Calculated properties

Crystal & System & Theory & Remark & ⁷¹Ga quadrupole coupling constant (C_Q) [MHz] & Quadrupole asymmetry parameter η \\
\hline
glassy InGaZnO4 & Ga atom (bonded to 4 O; 3.24 Å from the defect) at an O vacancy holding one H (charge -1; as H on metal; the missing O was bonded to 2 Ga and 1 Zn; nearest metals Zn at 1.6 Å, Ga at 1.8 Å, Ga at 1.9 Å, Zn at 3.2 Å and In at 3.3 Å) & r²SCAN & such values missed their lab check; a learned potential made the glass; it may ionize in a larger cell; metals trap two of the electrons, and in HSE06 such forms are almost never as stable as charge +1 & 19.9 & 0.24 \\